When Ni3Sn (Pmmn, No. 59) is calculated with rMS-RPBEl, the density of states within about 0.4 eV of the Fermi level is 0.898 states/eV per atom.

We ran HSE06+D3(BJ) on an atomically thin sheet of WMo2S6 (Cm, No. 8) (4-layer-thick film) and found that its calculated smallest direct gap is 1.392 eV and its hole mass (harmonic mean over directions) is 0.800 m_e.

When a Ti5Ge(010) slab (Cmmm, No. 65) (film 19.1 angstroms in thickness) is calculated with HSE06 hybrid DFT, the calculated band gap is 0.0 eV.

We ran optPBE-vdW on a Fe atom occupying a Si lattice site in high-pressure clinoenstatite (MgSiO3) (C2/c, No. 15) (x_Fe = 8.33%) and found that its net spin moment of the cell is 3.999 μB and its largest spin moment on one atom is 3.027 μB.

We ran optB86b-vdW on the (11-20) surface of BaLaTe2 (R-3m) (11.6 Å film) (remark: doubtful) and found that its density of states within about 0.2 eV of the Fermi level is 1.516 states/eV per atom.

We ran DFT (PBEsol) on a Pd atom occupying a Co lattice site in Rb2RhCo2S4 (Fmmm, No. 69) (site fraction 1/8) and found that its net spin moment of the cell is 11 μB and its largest spin moment on one atom is 1.071 μB.

We ran DFT (PBEsol) on neutral Ag on the Cu site (14-fold site) in Ag2Cu3Al8 (Cmmm, No. 65) (26-atom cell, chemical potentials of the pure elements) and found that its defect formation energy is 0.6 eV.

We ran r2SCAN meta-GGA on a VPtB(001) slab (Cmcm, No. 63) (film 4.4 angstroms in thickness) and found that its surface energy is 2.9 J/m².

We ran RS-DDH on MgCu2I4 (I-42m, No. 121) and found that its calculated band gap is 3.7 eV.

When a Sn atom occupying an Au lattice site in purple plague (AuAl2) (Fm-3m, No. 225) (x_Sn = 5%) is calculated with r2SCAN meta-GGA, the density of states within about 0.4 eV of the Fermi level is 0.272 states/eV per atom.

When Sr4Ni4Sn2Si3Ge3 (Cm, No. 8) is calculated with HSEsol (remark: doubtful: it includes the strain energy of another functional's geometry), the energy of mixing from Sr2Ni2SnSi3 and Sr2Ni2SnGe3 in the Cm structure is -1.544 meV/atom.

We ran WC on a Se atom occupying a Ti lattice site in cubic TiS2 (Fd-3m, No. 227) (site fraction 1/16) and found that its calculated gap between filled and empty levels is 0.073 eV.

We ran r2SCAN+SOC on Pb substituting for Ag in SrAg2GaGe (I4mm) (1 in 10) and found that its density of states within about 0.4 eV of the Fermi level is 0.349 states/eV per atom.

When LaPt3B (P4mm) is calculated with HSE06 hybrid DFT, the elastic constant C33 is 259.7 GPa, the elastic constant C44 is 55.24 GPa and the Poisson's ratio (Hill average) is 0.335.

When the (110) surface of Ta3In (P4/mmm) (7.2 Å film) is calculated with DFT-LDA, the work function is 5.0 eV.

When Hf substituting for La in BaLa2RuO6 (R-3) (1 in 8) is calculated with HSE06 hybrid DFT, the net spin moment of the cell is 7 μB.

We ran r2SCAN meta-GGA on MnFe7 (Cmmm, No. 65) (remark: doubtful) and found that its bulk modulus is 152 GPa.

We ran HSE06 hybrid DFT on Ge8Sn4SeSTe10 (Cm, No. 8) (remark: doubtful: the cells may differ in a second way, such as a distortion that only some of them made, so their differences needn't come from the stated change) and found that its hole mass (harmonic mean over directions) is 0.722 m_e.

We ran rMS-RPBEl on ZrFe4SiGe (Cmmm) and found that its density of states within about 0.4 eV of the Fermi level is 0.707 states/eV per atom, its spin polarisation near the Fermi level is -7.89 % and its largest spin moment on one atom is 1.184 μB.

When a Cu atom occupying a Fe lattice site (site 2 of 4) in Fe5Co3B8 (Cm, No. 8) (site fraction 1/10) is calculated with DFT (PBEsol), the density of states within about 0.4 eV of the Fermi level is 0.714 states/eV per atom, the spin polarisation near the Fermi level is -43.67 %, the net spin moment of the cell is 6.929 μB and the largest spin moment on one atom is 1.081 μB.

We ran HSE06 hybrid DFT on LuCuO2 (R-3m, No. 166) and found that its energy of formation is -2.5 eV per atom.

When a neutral Ge vacancy defect in WMoGeSi3 (P4/mmm, No. 123) (48-atom host supercell) is calculated with r2SCAN+D3(BJ), the density of states within about 0.4 eV of the Fermi level is 0.258 states/eV per atom.

We ran HISS+SOC on a Cd2HgO3(11-20) slab (R-3m, No. 166) (film 5.1 angstroms in thickness) (remark: doubtful: it includes the strain energy of another functional's geometry) and found that its surface energy is 0.7 J/m².

We ran HSE06 hybrid DFT on the (100) surface of VRuNiGa (I-4m2) (3.8 Å film) and found that its work function is 4.6 eV.